Calculated properties

the gas-phase dissociation SiF2Cl2 → SiF2Cl + Cl was studied in B2GP-PLYP-D3(BJ)//ωB97X-D3(BJ) (remark: not checked against measurements), where its bond dissociation energy at 0 K equals 4.84 eV. Within transition-state theory on optB88-vdW//r2SCAN+rVV10, the reaction HfCp(NMe2)3 → Hf(C5H5)(NMe2)2* + NMe2* (HfCp(NMe2)3 = (cyclopentadienyl)tris(dimethylamido)hafnium) at a full inhibitor layer of diethyl sulfide (bound by Et2S → C4H9S* + ½ H2; 2.7 per nm²), less one molecule per cell, on clean copper (111) surface (10 Pa gas pressure, 1.48 nm² cell) (remark: not checked against measurements; an unconfirmed saddle; the inhibitors move aside, over an unknown barrier; with estimated vibrations) is found to have a log10 of the rate constant of the reaction from the adsorbed state in s⁻¹ (250 °C) of -6.0. Au on Si's site next to interstitial H in diamond cubic Si in Fd-3m (charge +1, spin 1/2, about C1 symmetry, nucleus: Si with 4 Si at 2.35 to 2.36 Å, 3.78 Å from the atom with the most spin) was studied in HSE06 (remark: the isotropic part lacks core polarization), where its isotropic ²⁹Si hyperfine coupling a equals -14.8 MHz and its axial ²⁹Si hyperfine coupling b (A∥ = a + 2b) equals -4.30 MHz. A top Ca atom (originally bonded to 5 O) carrying 1 HCOO (the surface has 1 H on its O atoms) on pristine CaO(100) surface (1.37 nm² surface cell) was studied in r2SCAN+rVV10, where its Bader charge of the Ca atom equals 1.56 e, its total Bader charge of the ligands equals -0.87 e, its outward displacement of the Ca atom equals 0.13 Å, its length of the Ca atom's shortest bond to the surface equals 2.31 Å and its number of the Ca atom's remaining bonds to the surface equals 5. La4As3 in I-43d (structure optimized with r2SCAN) was studied in HSE06 + Boltzmann transport with a constant mean free path (remark: the same calculation in r2SCAN missed its lab check; without dispersion, so weakly bound layers or chains may lie too far apart; the mean Hall coefficient's sign depends on the scattering that is assumed), where its ordinary weak-field Hall coefficient at 295 K (negative if electron-like) equals -1.64 ×10⁻¹⁰ m³/C. A Zn atom (bonded to 3 O; 3.81 Å from the defect) at an O vacancy holding one H (charge -1; as H on metal; the missing O was bonded to 1 In and 2 Zn; nearest metals Zn at 1.8 Å, Zn at 2.0 Å, In at 2.2 Å, In at 3.2 Å and Zn at 3.3 Å) in amorphous indium zinc oxide with an atomic In:Zn ratio of 1:2 was studied in LAK on r2SCAN geometries (remark: such values missed their lab check; a learned potential made the glass; it may ionize in a larger cell; metals trap two of the electrons, and in HSE06 such forms are almost never as stable as charge +1), where its quadrupole coupling C_Q of ⁶⁷Zn equals 51.3 MHz. Within RPBE//rev-vdW-DF2, RuCl4(g) + 4/3 SiH3CH3(g) → Ru(s) + 4/3 SiCl3CH3(g) + 2 H2(g) (remark: this method missed its lab check, putting depositions too far uphill) is found to have an electronic reaction energy of -4.77 eV, a reaction free energy with each gas at 1 bar (200 °C) of -5.11 eV, a reaction free energy with each gas at 1 bar (300 °C) of -5.17 eV and a reaction free energy with each gas at 1 bar (400 °C) of -5.24 eV. Within PBEsol, Bi at the Σ9 (221)[1-10] symmetric tilt grain boundary in fcc Al (one solute atom per 0.96 nm²) (remark: only its sign in r2SCAN was checked against measurements) is found to have a Rice-Wang change in the work of separation per solute atom (negative if embrittling) (solute left where the cleavage finds it) of -0.95 eV. Within RPBE + transition-state theory with a kT/h prefactor, a Ga dangling bond back-bonded to three N atoms near the interface of Si3N4 on the polar faces of GaN (0.6 Å into the GaN from interface 1, the Ga face, (0001), of GaN against Si3N4, total charge 0, reaction: among the atoms of Ga-H + HF, a step that breaks Ga-H, Ga-F, Si-F and N-H and forms Ga-F and H-H) (remark: one path at one site in one model; a more direct path may be much lower; not checked against measurements) is found to have a log10 of the zero-point-corrected forward rate per second (at 125 °C) of -4.1, a log10 of the zero-point-corrected forward rate per second (at 400 °C) of 3.1, a log10 of the zero-point-corrected reverse rate per second (at 125 °C) of -0.7 and a log10 of the zero-point-corrected reverse rate per second (at 400 °C) of 5.1. The band of the bend of OH bonded to two Hf (the 3rd highest in wavenumber of 5 such; one mode per cell) at the reacting site after the step (O)2HfCl2* + H2O → (O)2HfCl(OH)* + HCl (earlier: HfCl4 binds at O-H and loses Cl as HCl, then the grafted group loses Cl as HCl to another O-H) on hydroxylated monoclinic HfO2(-111), with 2.3 terminal OH and 2.3 bridging OH per nm² (1.3 nm² cell) was studied in rev-vdW-DF2 (remark: not checked against measurements; the product may have lower forms), where its infrared intensity (per cell, field normal to the surface) equals 1.1 km/mol. Within HSE06 ΔSCF, a Si atom (bonded to 3 O at 1.63 to 1.65 Å and 1 Si at 2.41 Å; 1.3 Å from the defect's centre; 2.7 Å into the amorphous SiO2 from the Si/SiO2 interface at the channel's upper face) at an O vacancy (charge 0; 2.7 Å into the amorphous SiO2 from the SiO2/HfO2 interface nearest the channel's upper face) in a stack of HfO2 on Si(001) with an interfacial SiO2 layer (remark: atoms' shifts narrowly missed their lab check; one small model of the interface; the frozen core made Si's shifts 12% too large in test molecules; includes this model's interface dipole) is found to have a core-level Si 2p binding-energy shift (relative to the mean line inside the Si without the defect) of 3.17 eV. Within HSE06 on r2SCAN+rVV10 geometries, B3 (zinc blende) AlN substitutionally doped with 8.33 cation% Be and 8.33 anion% O (no applied stress, one SQS realization with cell contents Al44Be4N44O4) (remark: not checked against measurements) is found to have a highest filled level relative to the wurtzite phase's (aligned at the anions) of -0.16 eV and a lowest empty level relative to the wurtzite phase's (aligned at the anions) of -1.31 eV. Within DD-PBE0 on HSE06 geometries, a Cu-on-In substitution in bixbyite In2O3 in Ia-3 (charge 0, spin 1, on the In site with 6 O at a mean 2.18 Å, about S6 symmetry, nucleus: Cu with 6 O at 2.05 to 2.06 Å, part of the defect and with the most spin) (remark: transition-metal guests' couplings missed their lab check; the orbital term is left out, and may be large) is found to have an axial ⁶³Cu hyperfine coupling b (A∥ = a + 2b) of -20.5 MHz. Within RPBE on rescaled r2SCAN geometries, a free-standing (110) nanofilm (thickness 0.44 nm) of Au in Fm-3m (3 ML, T = 300 K, I ∥ [1-10]) (remark: not checked against measurements) is found to have a ballistic conductance per width of 5.56 G₀/nm, a ballistic conductance per cross-sectional area of 0.968 ×10¹⁵ S/m², a ratio to the bulk's ballistic conductance per area of 1.11 and a ratio to the bulk's conductivity (at the same constant relaxation time) of 1.06. Ca-substituted perovskite SrTiO3 (4 Ca on Sr sites per 8 formula units) (one quasi-random cell, (001) film at -1% biaxial strain, space group Pm) was studied in LDA (remark: not checked against measurements; for one orientation of the dopants), where its mean in-plane stress (positive if tensile) equals -3.2 GPa. Interstitial C in AlSb in F-43m was studied in HSE06, where its distance from the C atom to its nearest neighbour, Al (charge +1) equals 1.95 Å, its distance from the C atom to its nearest neighbour, Al (charge 0) equals 1.93 Å, its distance from the C atom to its nearest neighbour, Al (charge -1) equals 1.95 Å and its distance from the C atom to its nearest neighbour, Al (charge -2) equals 1.91 Å. gaseous Ga(NEt2)2 (name: bis(diethylamido)gallium) was studied in binary-encounter-Bethe (BEB) theory on Hartree-Fock orbitals with an ωB97M-V threshold (remark: not checked against measurements), where its peak total electron-impact ionization cross section equals 28.7 Å² and its electron energy at the peak of the ionization cross section equals 76 eV. Within transition-state theory on rev-vdW-DF2//r2SCAN+rVV10, MoO2Cl2 adsorbed on a full inhibitor layer of hexanethiol (bound by HexSH + OH* → C6H13S* + H2O; 4.5 per nm²) on a-Al2O3 with a surface OH coverage of 7.2 per nm² (10 Pa gas pressure, 1.11 nm² cell) (remark: not checked against measurements; one patch of a glass that a learned potential made; the slab has a lower form; with estimated vibrations) is found to have a log10 of the equilibrium fractional coverage by the intact molecule, ignoring reactions (400 °C) of -11.9. Within HSE06, an Al-on-Ta substitution in B-Ta2O5 (remark: a charge may not be stable) is found to have a zero phonon line (electron capture at charge -1) of 3.50 eV, a relaxation energy (electron capture at charge -1) of 1.84 eV, a mean phonon energy (electron capture at charge -1) of 54 meV, a lower bound on the Huang Rhys factor (electron capture at charge -1) of 34.2, a classical barrier to nonradiative capture (electron capture at charge -1) of 0.38 eV and an emission peak if radiative (electron capture at charge -1) of 1.67 eV. the hydrogen–rhenium neutral-atom pair in isolation (lowest-energy state found, zero impact parameter, as a function of c.m. collision energy) was studied in scalar-relativistic CCSD(T) (remark: not checked against measurements), where its distance of closest approach (at 300 eV) equals 0.3704 Å, its distance of closest approach (at 1000 eV) equals 0.223 Å and its distance of closest approach (at 3000 eV) equals 0.1294 Å. Within HSE06 ΔSCF on r2SCAN geometries, an In atom (with a share of the trapped electrons; neighbours O at 2.15, 2.19, 2.27 and 2.31 Å; nearest metal In at 2.78 Å; 1.77 Å from the defect) at an O vacancy holding one H (charge -1; as H on metal; the missing O was bonded to 3 In; nearest metals In at 1.8 Å, In at 2.0 Å, In at 2.5 Å, Zn at 2.6 Å and In at 3.6 Å) in amorphous mixed oxide of indium, gallium and zinc in the atomic proportions 3:1:1 (remark: not checked against measurements; a learned potential made the glass; metals trap two of the electrons, and in HSE06 such forms are almost never as stable as charge +1; without the cell's charged background, about 0.2 eV higher per unit of positive charge) is found to have a core-level In 3d binding-energy shift (relative to its element's mean in the defect-free film) of -0.30 eV. pseudomorphic V on Ni(111) was studied in PBEsol (remark: the same calculation in r2SCAN+rVV10 missed its lab check on wetting), where its energy per atom to add monolayer 1 from the unstrained bulk metal (negative if it wets) equals 0.32 eV, its energy per atom to add monolayer 2 from the unstrained bulk metal equals 0.17 eV, its energy per atom to add monolayer 3 from the unstrained bulk metal equals 0.28 eV and its change in surface energy from the first monolayer, against the bulk metal equals 0.98 J/m². MoO(HCl)N on β-Mo2N(001) with both Mo and N atoms in the terminating layer was studied in rev-vdW-DF2 (remark: some starts fell apart, so it may be short-lived), where its net Bader charge on the adsorbate equals -0.96 e, its work function change on adsorption (one adsorbate per 1.08 nm²) equals -0.61 eV and its highest harmonic wavenumber of the adsorbate equals 2291 cm-1. The reaction N-H* + HfI4 → N-HfI3* + HI at a full inhibitor layer of acetic acid (bound by AcOH + NH2* → C2H3O2* + NH3; 4.3 per nm²), less one molecule per cell, on amorphous Si3N4 with surface densities of 4.3 NH2 and 4.3 NH per nm² (10 Pa gas pressure, 1.16 nm² cell) was studied in transition-state theory on ωB97M-V//r2SCAN+rVV10 (remark: not checked against measurements; its edge-sharing tetrahedra may be unusually reactive; one patch of a glass that a learned potential made; the slab has a lower form; with estimated vibrations), where its Arrhenius activation energy of the reaction from the adsorbed state (250 °C) equals 1.81 eV, its log10 of the rate constant of the reaction from the adsorbed state in s⁻¹ (250 °C) equals -4.3 and its log10 of the reaction probability per collision (250 °C) equals -1.1.